Within LAK on r2SCAN geometries, an In atom (bonded to 5 O; 2.57 Å from the defect) at interstitial H (charge -1; as a hydroxyl; nearest metals Zn at 2.3 Å, Ga at 2.4 Å, In at 2.6 Å, In at 2.6 Å and In at 2.9 Å) in amorphous In-Ga-Zn oxide (In:Ga:Zn = 10:1:1) (remark: such values missed their lab check, which had only other elements; a learned potential made the glass; it may ionize in a larger cell; metals trap two of the electrons, and in HSE06 such forms are almost never as stable as charge +1; includes a lasting rearrangement of the glass) is found to have a ¹¹⁵In C_Q of 274 MHz. Within ωB97M-V/SMD//B3LYP-D4, the second transition state in the aqueous cleavage of the Si-O bond of Si(OSiH3)(OH)2-OH (a cluster model of SiO2) by HF2⁻ (3 further explicit waters, etchant at 1 mol/L, associative path; at this point: 2 H transfers) is found to have a Wiberg bond index of the Si–O bond to the leaving group of 0.51, a q_IAO(central Si) of 1.91 e and an IAO atomic charge on the departing O atom of -0.82 e. Within DFT-PBEsol, the band of the antisymmetric C-H stretch of CH3 bonded to Si (6 modes per cell) at the reacting site after the step SiMe3Cl → SiMe3* + Cl* on clean (100) face of silicon with p(2×2)-ordered buckled dimers (simulation cell of 1.2 nm²) (remark: the product may have lower forms) is found to have a harmonic freq. (intensity-weighted avg.) of 3026 cm-1. Within DFT-PBEsol, anatase TiO2 with 1 Sc for Ti and 1 interstitial H in 8 formula units (lowest arrangement found, stress-free, space group Cm, the ideal anatase cell's axes a ≤ b) (remark: the same calculation in PBEsol on the r2SCAN+rVV10 structure missed its lab check) is found to have an optical dielectric constant along the a axis of 6.47, a high-frequency dielectric constant along b of 6.06 and an ε∞ (E ∥ c) of 5.82.